Computed values

tetragonal germania, ruthenium replacing germanium, charge 0, spin 1, about D2h symmetry, nucleus: Ge with 6 O at 1.88 to 1.91 Å, 3.44 Å from the atom with the most spin, mean of 4 alike | r²SCAN on HSE06 geometries (remark: the isotropic part lacks core polarization) | isotropic ⁷³Ge hyperfine constant: 1.47 MHz | anisotropic ⁷³Ge hyperfine coupling constant b (A∥ = a + 2b): -0.04 MHz
diamond-cubic germanium (Fd-3m), vacancy adjacent to bismuth at a substitutional site, at the measured lattice, charge 0, spin 1/2, about Cs symmetry, nucleus: Ge with 4 Ge at 2.44 to 2.46 Å, 4.18 Å from the atom with the most spin, mean of 2 alike | DD-PBE0 on HSE06 geometries (remark: probably depends on the cell's size; sensitive to the k-mesh; rough, as it's sensitive to the k-mesh; the isotropic part lacks core polarization) | isotropic ⁷³Ge hyperfine constant: -3.26 MHz | anisotropic ⁷³Ge hyperfine coupling constant b (A∥ = a + 2b): -1.03 MHz
α-aluminum oxide, germanium replacing aluminum adjacent to carbon replacing aluminum, charge +1, spin 1/2, about C3 symmetry, nucleus: Ge with 6 O at 1.85 to 1.93 Å, part of the defect, 3.6 Å from the atom with the most spin | r²SCAN on HSE06 geometries (remark: the isotropic part lacks core polarization) | isotropic ⁷³Ge hyperfine constant: -0.63 MHz | anisotropic ⁷³Ge hyperfine coupling constant b (A∥ = a + 2b): -0.05 MHz
diamond cubic Si (Fd-3m), Au on Si's site next to Ge on Si's site, charge +1, spin 1, about Cs symmetry, nucleus: Ge with 3 Si at 2.39 to 2.40 Å and 1 Au at 2.57 Å, part of the defect, 2.57 Å from the atom with the most spin | DD-PBE0 on HSE06 geometries (remark: the ground state is unsure; the isotropic part lacks core polarization) | isotropic ⁷³Ge hyperfine constant: 1.62 MHz | anisotropic ⁷³Ge hyperfine coupling constant b (A∥ = a + 2b): -0.42 MHz
zinc-blende SiGe, iridium replacing silicon, an ordered alloy, charge 0, spin 1/2, about C3v symmetry, nucleus: Ge with 4 Si at 2.40 Å, 5.99 Å from the atom with the most spin, mean of 3 alike | DD-PBE0 on HSE06 geometries (remark: the isotropic part lacks core polarization) | isotropic ⁷³Ge hyperfine constant: -8.81 MHz | anisotropic ⁷³Ge hyperfine coupling constant b (A∥ = a + 2b): -1.34 MHz
wurtzite aluminum nitride, yttrium replacing aluminum adjacent to germanium replacing aluminum, charge 0, spin 1/2, about C1 symmetry, nucleus: Ge with 4 N at 1.91 to 1.96 Å, part of the defect and with the most spin | PBEsol on HSE06 geometries (remark: this charge is never the stable one; the isotropic part lacks core polarization) | isotropic ⁷³Ge hyperfine constant: -282 MHz | anisotropic ⁷³Ge hyperfine coupling constant b (A∥ = a + 2b): -7.92 MHz
cubic yttria (Ia-3), germanium replacing yttrium, charge 0, spin 1/2, on the Y site with 6 O at a mean 2.28 Å, about C3 symmetry, nucleus: Ge with 3 O at 1.89 Å, part of the defect and with the most spin | DD-PBE0 on HSE06 geometries (remark: this charge is never the stable one; the isotropic part lacks core polarization) | isotropic ⁷³Ge hyperfine constant: -960 MHz | anisotropic ⁷³Ge hyperfine coupling constant b (A∥ = a + 2b): -14.7 MHz